Simulation summary

With PET-OMat-S (machine-learned potential), we obtain for orthorhombic NaPrS₂ (Fddd, no. 70) an atomic volume of 25.0 Å3/atom.

Calculations on rhombohedral Ag₃VS₃Se (R3m, no. 160) with PET-OMAD-S+D3(BJ) (machine-learned potential) yield an atomic volume of 24.1 Å3/atom.

With DFT (r2SCAN), we obtain for orthorhombic BeCd₃Te₂Se₂ (Cmm2, no. 35) an atomic volume of 28.5 Å3/atom.

With hybrid DFT (HSE06), we obtain for monoclinic CoIrSb₂P₂ (Pc, no. 7) an atomic volume of 17.2 Å3/atom.

With DFT-PBEsol, we obtain for monoclinic La₃RuTe (C2/m, no. 12) an atomic volume of 28.6 Å3/atom.

With SG4, we obtain for orthorhombic Cu₄InSn₂Bi (Pmm2, no. 25) an atomic volume of 18.8 Å3/atom.

Calculations on monoclinic Sn₃Se₄S₂ (Cm, no. 8) with MACE-MPA-0+D3(BJ) (machine-learned potential) yield an atomic volume of 24.6 Å3/atom.

With DFT-PBEsol, we obtain for La6CO5 (C2/m) an atomic volume of 17.2 Å3/atom.

With rev-vdW-DF2, we obtain for orthorhombic SbAs₃Se₆ (Pmc2₁, no. 26) an atomic volume of 25.2 Å3/atom.

With DFT (r2SCAN), we obtain for NiSbAs (Pmn21) an atomic volume of 18.6 Å3/atom.

Calculations on hexagonal Nb₂PtAl₃ (P6₃/mmc, no. 194) with DFT-PBEsol yield an atomic volume of 15.4 Å3/atom.

Calculations on tetragonal LiAgHgBr₄ (I4̄, no. 82) with hybrid DFT (HSE06) yield an atomic volume of 32.0 Å3/atom.

With PET-OMAD-S+D3(BJ) (machine-learned potential), we obtain for SnZnTe2 (P63mc) an atomic volume of 30.1 Å3/atom.

Calculations on monoclinic OsSbTe (P2₁/c, no. 14) with PET-MAD-S 1.6 (machine-learned potential) yield an atomic volume of 22.6 Å3/atom.

Calculations on tetragonal ordered InSb₂O₄Br₀.₅Cl₀.₅ (I4/mmm, no. 139) with revTPSS yield an atomic volume of 15.3 Å3/atom.

Calculations on Mg2Ge2SbAs2P (C2) with PET-OMAD-S (machine-learned potential) yield an atomic volume of 25.3 Å3/atom.